DFT results

wurtzite ZnO (space group P63mc), Mn incorporated on the Zn sublattice (Mn_Zn), charge +1, spin 2, about Cs symmetry, nucleus: Zn with 4 O at 1.95 to 2.00 Å, 3.32 Å from the atom with the most spin, mean of 2 alike
functional: DD-PBE0 on HSE06 geometries
zinc-67 nuclear quadrupole coupling constant (NQCC): 11.1 MHz
net unpaired spin inside the atomic Voronoi polyhedron: 0.007 electrons

InGaZnO4 (space group P2/m), N–Li defect pair (N_O–Li_Zn), Ga and Zn ordered in rows, charge -1, spin 1/2, on the O site with 2 Ga and 2 Zn at a mean 2.03 Å, about Cs symmetry, nucleus: Zn with 1 N at 1.96 Å and 3 O at 1.98 to 2.05 Å, 1.96 Å from the atom with the most spin
functional: DD-PBE0 on HSE06 geometries
zinc-67 nuclear quadrupole coupling constant (NQCC): -16.5 MHz
net unpaired spin inside the atomic Voronoi polyhedron: 0.003 electrons

Si-I, Zn–Ge defect pair (Zn_Si–Ge_Si), charge 0, spin 1, about Cs symmetry, nucleus: Zn with 3 Si at 2.33 to 2.44 Å and 1 Ge at 2.50 Å, part of the defect, 2.5 Å from the atom with the most spin
functional: PBEsol on HSE06 geometries
remark: the ground state is unsure
zinc-67 nuclear quadrupole coupling constant (NQCC): -25.4 MHz
net unpaired spin inside the atomic Voronoi polyhedron: 0.174 electrons